DFT results

compound & space group & functional & theoretical band gap [eV] \\
\hline
MgNi6Ga8 & R-3 & HSE06 & 0.00 \\
Sr2Ca2Mg2P2BiSb & Cm & v2-sregTM & 0.86 \\